compound	space group	system	method	remark	result
Ca2HfSnO6	C2/m, #12	-	MACE-MPA-0 (machine-learned potential)	without LO-TO splitting	ω_max(Γ) 743 cm^-1
Tl2AgBiCl6	Fm-3m, #225	-	DFT-LDA	-	m_h* (harmonic average over directions) 0.397 m_e
Mg2SnPbPAs3	P1, #1	-	PET-OMAD-S (machine-learned potential)	-	lowest Γ-point phonon frequency excluding acoustic modes (imaginary reported as negative) 51.78 cm^-1
Zn2GeSiSb4	I-4, #82	-	DFT-LDA	-	calculated energy band gap 0.19 eV
VMnGa	I4mm, #107	uniaxial strain ε = +0.75% along [001]	r2SCAN meta-GGA	-	density of states N(E) averaged over approximately E_F ± 0.2 eV 0.959 states/eV per atom; mean magnitude of the group velocity on the Fermi surface 2.386 10⁵ m/s; energy relative to the unstrained structure 0.403 meV atom⁻¹; uniaxial stress (tension positive) 1.417 GPa
BaSrTa4O12	P2/m, #10	-	r2SCAN meta-GGA	-	conduction-band effective mass 1.15 m_e
Li2HgPbO4	I-42m	-	HSE06 hybrid DFT	-	theoretical density 7.492 g/cm3; average distance from each atom to its closest neighbor 2.045 Å; a-axis length 5.073 Å; c-axis lattice parameter 8.365 Å; average nearest-neighbor distance at the 4-coordinate Hg site 2.253 Å
HfPtS4	P-3m1, #164	biaxial ε_∥ = -2%, (0001) plane	rVV10	-	lowest Γ-point phonon frequency excluding acoustic modes (imaginary reported as negative) 26.03 cm^-1